Calculated properties

With HSE06 on r2SCAN geometries, we obtain for an In atom (with a share of the trapped electrons; neighbours O at 2.22, 2.32 and 2.52 Å; nearest metal Zn at 3.06 Å; 3.89 Å from the defect) at interstitial H (charge -1; as a hydroxyl; nearest metals Zn at 2.4 Å, Ga at 2.4 Å, Ga at 2.8 Å, Ga at 3.4 Å and Ga at 3.6 Å) in InGaZnO₄ (amorphous, quench rate = 270 K/ps) (remark: such values missed their lab check, which had only other elements; a learned potential made the glass; metals trap two of the electrons, and in HSE06 such forms are almost never as stable as charge +1; includes a lasting rearrangement of the glass) a quadrupole coupling C_Q of ¹¹⁵In of -277 MHz and a field-gradient asymmetry η of 0.51.
With rev-vdW-DF2//r2SCAN+rVV10, we obtain for the etch step (*O)SiF3 + CH3F(g) → *OCH3 + SiF4(g) (CH3F breaking the last Si-O back bond; once the site has reacted with 2 HF) on α-cristobalite SiO₂(101) with an F coverage of 4.9 nm⁻² (A = 1.63 nm² per surface cell) (remark: r2SCAN+rVV10 missed its lab check on barriers) an activation barrier (from the adsorbed state) of 2.79 eV, a transition-state energy (relative to the separated reactants) of 2.42 eV, a reverse barrier (from the adsorbed products) of 2.89 eV and an overall barrier (largest rise from any state to a later one, desorption included) of 2.79 eV.